First-principles data

| compound | space group | case | method | remark | result | lab value |
|---|---|---|---|---|---|---|
| a-InGaZnO4 at a low density of 5.53 g/cm³ | - | O atom (bonded to 2 In and 1 Ga; 3.21 Å from the defect) at interstitial H (charge +1; as a hydroxyl; nearest metals In at 2.6 Å, In at 2.6 Å, In at 2.7 Å, Ga at 2.8 Å and Ga at 2.8 Å) | r²SCAN | such values missed their lab check; a learned potential made the glass; includes a lasting rearrangement of the glass | C_Q(¹⁷O) 5.01 MHz; quadrupole asymmetry parameter η 0.79 | - |
| V_O defect in the interface region of a-Al2O3 on a-InGaZn4O7 | - | 5.0 Å from interface 1 in a-InGaZn4O7, coordinated by 1 Ga and 3 Zn, EF at the a-InGaZn4O7 VBM, chemical potential referenced to O2 molecules | HSE06 | one site in one model; includes a wider rearrangement of the stack; a lower structure may be missing; not checked against measurements | ΔHf (q = +2) -0.85 eV | - |
| SiO2(101) (α-cristobalite, single SiOH: 4.9 nm⁻²) | - | surface O atom (bonded to H and Si, and to Ga of the adsorbate; donating an H bond to O; 0.2 Å below the adsorbate-free surface's top heavy atom) beside intact adsorbed GaMe3, adsorbed at a surface density of 0.61 × 10¹⁴ per cm² | HSE06 ΔSCF on r²SCAN+rVV10 geometries | its lab check passed, but had no case like this | BE(O 1s) relative to E_vac of the surface prior to adsorption (single-line experimental calibration) 538.77 eV; ΔBE(O 1s) vs. the substrate peak 0.82 eV | - |
| gas-phase dissociation Ru(EtCp)⁺ → Ru + EtCp⁺ | - | - | ωB97M-V//ωB97X-D3(BJ) | not checked against measurements; an atom's spin-orbit lowering may be too small; a ground state's spin is unsure | 0 K dissociation energy 5.68 eV | - |
| Si(100) 2×1 with both atoms of every dimer bearing one H | - | etch step H2O2(g) → H2O (near the surface, with no covalent bond to it) + O (on its neighbour Si and the site's own Si), with the surface's Si-Si (the named bond) parted (the first reaction of H2O2 near the Si-Si back bond of (*Si)2SiF2; once the site has reacted with 1 HF), 1.18 nm² supercell | HSE06-D3(BJ)//r²SCAN+rVV10 with a ωB97M-V cluster correction | r2SCAN+rVV10 missed its lab check on barriers; another bond may react more easily | intrinsic barrier from the adsorbed state 1.08 eV; ETS − E_separated reactants 0.78 eV; transition-state energy relative to the final state, ETS − EFS 6.51 eV; overall barrier height, max(Ej − Ei) for state j after state i 1.08 eV | - |
| clean ruthenium (0001) surface | - | reaction [C5H7O2]* + Ru(tmm)(CO)3 → [C5H7O2]Ru(tmm)(CO)2* + CO (Ru(tmm)(CO)3 = tricarbonyl(trimethylenemethane)ruthenium) at a full inhibitor layer of acetylacetone (enol) (bound by Hacac → C5H7O2* + ½ H2; 2.5 per nm²), less one molecule per cell,, supercell area 1.57 nm², p_gas = 10 Pa | transition-state theory on r²SCAN+rVV10 | not checked against measurements; from a constrained structure, not a true saddle; the top may be a constrained point on the way into the layer; with estimated vibrations | log10 of the prefactor of the reaction from the adsorbed state in s⁻¹ at 250 °C 12.8; log10 of the forward rate constant from the adsorbed state (s⁻¹) at 250 °C 5.5 | - |
| gaseous SF4Br | - | name: bromotetrafluorosulfur | binary-encounter-Bethe (BEB) theory on Hartree-Fock orbitals with an ωB97M-V threshold | not checked against measurements; a species has a lower, rearranged form | electron-impact ionisation rate coefficient for Maxwellian electrons at kT = 2 eV 1.6e-16 m³/s; electron-impact ionisation rate coefficient for Maxwellian electrons at kT = 3 eV 1.4e-15 m³/s; electron-impact ionisation rate coefficient for Maxwellian electrons at kT = 5 eV 9.6e-15 m³/s; electron-impact ionisation rate coefficient for Maxwellian electrons at kT = 10 eV 5.5e-14 m³/s | - |
| gas-phase EI fragmentation pathway Pt(CO)2(OH2) + e⁻ → [Pt(CO)2]⁺ + H2O + 2e⁻ | - | - | CCSD(T)//ωB97X-D3(BJ) | not checked against measurements | thermodynamic threshold (T = 0 K) 9.12 eV | - |
| CF2 adsorbed on amorphous Si2N2O with 1.7 NH2, 3.4 OH and 3.4 NH per nm² | - | coverage 0.85 per nm², intact | r²SCAN+rVV10 | one small patch, and a learned potential made the glass; the surface is metastable, as it has a lower form; at best metastable, as a reacted form is lower in r2SCAN+rVV10 | substrate deformation energy E_def,sub 0.53 eV; ΔE_def of the adsorbate 0.29 eV; interaction term of the adsorption energy, with adsorbate and surface in their deformed geometries -1.68 eV; E_ads,nl (nonlocal dispersion part of the adsorption energy) -0.17 eV; adsorption ΔZPE 0.08 eV; highest harmonic wavenumber of the adsorbate 1145 cm⁻¹ | - |
| a-SiO2/a-InGaZnO4 stack | - | In atom (bonded to 4 O at 2.09 to 2.15 Å and 1 F at 2.10 Å; bonded to the added F; 0.8 Å into the amorphous InGaZnO4 from the interface) at an O vacancy with added 2 F (charge 0; 1.3 Å into the amorphous InGaZnO4 from the interface) in a stack | PBEsol ΔSCF on HSE06 geometries | atoms' shifts narrowly missed their lab check; one small model of the interface; a final state kept from drawing electrons into an empty level | ΔEB(In 3d) relative to the same atom in the defect-free system 0.35 eV; initial-state part of the defect-induced In 3d BE shift (same atom, with vs. without the defect) 0.27 eV; In 3d ΔBE, final-state part (with defect minus without, same atom) 0.08 eV | - |
| heavily yttrium-doped ZnO (P63mc, 6.25% of the zinc replaced, 2.6×10²¹ dopant atoms/cm³) | - | periodic charge-neutral doping, pristine r2SCAN lattice constants, SOC not included | HSE06 on r²SCAN geometries | not checked against measurements | rms electron–defect scattering matrix element of the dopant multiplied by supercell volume Ω, for q = 0.60 Å⁻¹ at 1.05 eV from the conduction band edge 42 eV Å³ | - |
| molybdenum germanide (Mo5Ge3) | I4/mcm | - | r²SCAN | - | a-axis lattice constant 9.845 Å; c lattice constant 4.960 Å | a = 9.837, c = 4.973 Å (W5Si3 type) |
| amorphous In-Ga-Zn oxide (In:Ga:Zn = 2:1:1) | - | O atom (bonded to 2 In, 1 Ga and 1 Zn; 2.90 Å from the defect) at an O vacancy (charge 0; the missing O was bonded to 2 In and 1 Ga; nearest metals Ga at 1.6 Å, In at 1.9 Å, In at 2.6 Å, Zn at 2.7 Å and Zn at 2.9 Å) | r²SCAN | not checked against measurements; a learned potential made the glass; with the core hole its sign may differ | initial-state oxygen 1s core-electron binding energy minus its mean value in the film without defects 0.68 eV; initial-state ΔBE(O 1s) vs. the same atom without the defect 0.14 eV | - |
| fluorinated β-Ga2O3 (010) surface with an F coverage of 11.6 nm⁻² | - | reaction Ga* + 3 F* + 2 Ga(NMe2)3(g) → Ga vacancy + 3 GaF(NMe2)2(g) at a top Ga atom (originally bonded to 3 F and 2 O), 1.37 nm² supercell | RPBE//r²SCAN+rVV10 | r2SCAN+rVV10 missed its lab check on which materials etch; the surface is metastable, as it has a lower form | overall reaction energy per removed atom 1.37 eV | - |
| potassium adatom on a free-standing trigonal-prismatic (2H) WS2 monolayer | - | - | HSE06 | depends on the cell's size; not checked against measurements | binding energy of the free neutral atom to the sheet (positive if bound) 1.21 eV | - |
| amorphous Si3N4 with 4.3 NH2 and 4.3 NH per 100 Å² of surface | - | reaction butanal → C4H8O* (in which the surface's Si-N bond parts), supercell area 1.16 nm², p_gas = 10 Pa | transition-state theory on optB88-vdW//r²SCAN+rVV10 | r2SCAN+rVV10 missed its lab check on sticking probabilities; its edge-sharing tetrahedra may be unusually reactive; one patch of a glass that a learned potential made; the product can fall back, so it assumes a further step that takes 1 s; the slab has a lower form | log10(net TOF / s⁻¹) at 150 °C, without competing reactions -3.9; log10(net TOF / s⁻¹) at 250 °C, without competing reactions -3.5; log10(net TOF / s⁻¹) at 350 °C, without competing reactions -3.5; log10(net TOF / s⁻¹) at 450 °C, without competing reactions -4.8 | - |
| an intermediate of the gas-phase reaction RuCp2 + SiF(OSiH3)3 → RuCpF + Si(OSiH3)3(cyclo[CHCHCHCHCH]) | - | singlet, with both the old and the new bonds; second reactant: a molecular model of a fluoride; surface modeled: silica | ωB97X-D3(BJ) | - | r(Si–C) for the bond made in the reaction 1.91 Å; Mayer bond order (MBO) of the Si–C bond created during the reaction 0.91 | - |
| AlN (aluminum nitride) | P6_3mc | magnesium on the aluminum sublattice at a threading mixed dislocation with b = 1/3⟨11-23⟩, 1/3⟨11-23⟩(1-100) slip system, dislocation line along [0001], lowest-energy core configuration found, 1 defect per 10.0 Å of dislocation length | HSE06 on r²SCAN geometries | the same calculation in r2SCAN missed its lab check in Si; may not be converged with the cell's size | binding energy to the dislocation in charge state -1 (positive = attractive) 1.24 eV | - |
| *Mo(HCl)NCl3 → *MoNCl3 + *HCl on β-Mo2N(001) (Mo/N-terminated) | - | - | harmonic transition-state theory on RPBE//rev-vdW-DF2 | only an estimate, as no saddle converged | log10(kf/s⁻¹) at 200 °C 12.4; log10(kf/s⁻¹) at 300 °C 12.4; log10(kf/s⁻¹) at 400 °C 12.4; log10 of the backward rate constant in site⁻¹ s⁻¹ at 300 °C and unit coverages 10.3 | - |
| CH3C(C)CH2* → CH2CC* + CH3* on Al-terminated RuAl(100) | - | - | rev-vdW-DF2 | not checked against measurements | reaction energy with each species adsorbed separately 0.30 eV | - |
| gas-phase dissociative electron attachment e⁻ + In(NHMe) → In + NHMe⁻ | - | - | PBE0-D3(BJ)//ωB97X-D3(BJ) | not checked against measurements | thermodynamic threshold (T = 0 K) 2.31 eV | - |
| amorphous mixed oxide of indium, gallium and zinc in the atomic proportions 5:1:6 | - | O atom (bonded to 4 In; 2.82 Å from the defect) at interstitial H (charge -1; as a hydroxyl; nearest metals In at 2.6 Å, Zn at 2.6 Å, In at 2.7 Å, Zn at 2.7 Å and In at 2.8 Å) | r²SCAN | not checked against measurements; a learned potential made the glass; the structure isn't a minimum in HSE06; it may ionize in a larger cell; metals trap two of the electrons, and in HSE06 such forms are almost never as stable as charge +1; without the cell's charged background, about 0.2 eV higher per unit of positive charge; with the core hole its sign may differ | initial-state oxygen 1s core-electron binding energy minus its mean value in the film without defects -0.02 eV; initial-state ΔBE(O 1s) vs. the same atom without the defect -0.01 eV | - |
| amorphous mixed oxide of indium, gallium and zinc in the atomic proportions 10:1:1 | - | O atom (bonded to 4 In; 3.25 Å from the defect) at an O vacancy (charge 0; the missing O was bonded to 3 In; nearest metals In at 1.9 Å, In at 2.0 Å, In at 2.3 Å, In at 3.5 Å and In at 3.8 Å) | r²SCAN | not checked against measurements; a learned potential made the glass; it may ionize in a larger cell; with the core hole its sign may differ | initial-state oxygen 1s core-electron binding energy minus its mean value in the film without defects 0.21 eV; initial-state ΔBE(O 1s) vs. the same atom without the defect 0.07 eV | - |
| bare Cu(111) substrate | - | ordered monolayer of the thiol C4H10S (R-SH → RS* + ½ H2, R = butyl), 1-molecule cell, 4.55 molecules/nm² | r²SCAN+rVV10 on rev-vdW-DF2 geometries | this kind of calculation missed its lab check; without the metal adatoms that real thiolates bind; such changes were mostly too negative | change in work function after coating (Δφ) -1.22 eV | - |